Task: estimate the HSE06@PBE result for In1 Na1 Se2 (space group R-3m) (fixed NaInS2 cell).
Answer: theoretical lowest direct bandgap 2.178 eV